Simulation summary

compound & system & theory & remark & ΔE$_{mix}$ vs. isostructural 2D B$_2$CSe and 2D B$_2$CS [meV atom⁻¹] \\
\hline
B6C3SeS2 & sheet & r²SCAN+rVV10 & doubtful: it includes the strain energy of another functional's geometry & -10.55 \\